Simulation summary

r²SCAN+D3(BJ) predicts that monoclinic V4Se3S5 (Cm) (remark: doubtful: it includes the strain energy of another functional's geometry) has a formation energy per atom of -0.99 eV atom⁻¹.